Simulation summary

Formula  Space group  Functional  CIELAB lightness  a* coordinate in CIELAB color space  Colour coordinate b*  Chroma (C*ab)
tetragonal Zn₄AuCa₂Ge₃  P4̄m2  r²SCAN  75  -1  -4  5
Au5Sb  C2/m  r²SCAN  86  -1  5  5
tetragonal In₃Y₂Sr  P4/mmm  r²SCAN  81  0.00  -1  1
La2CuSi  Amm2  r²SCAN  78  -2  4  4
triclinic Cu₅Pd₄Si  P1̄  r²SCAN  83  0.00  6  6
tetragonal Bi₂InAgBa  I4̄m2  r2SCAN+rVV10  77  -2  -2  3
Y2Ir4Ga3Al  P-4m2  r²SCAN  78  1  -1  2
BaPd  Cmcm  r²SCAN  71  0.00  4  4
tetragonal PtPd₉Ti₂  P4/mmm  r²SCAN  85  -1  2  2
tetragonal Rh₂LaGe₂  I4/mmm  r²SCAN  72  5  -4  6
ScPdAu  Cmcm  r²SCAN  70  7  -5  8
orthorhombic NiZr₂N  Cmcm  r²SCAN  78  1  4  4
SrRh4As12  Im-3  r²SCAN  75  -3  -4  5
hexagonal TaTi₂  P6/mmm  r²SCAN  81  1  4  4
tetragonal WO₂I₂  P4/mmm  r2SCAN+rVV10  75  -3  16  16
hexagonal Sn₂IrZr₆  P6̄2m  r²SCAN  76  2  3  3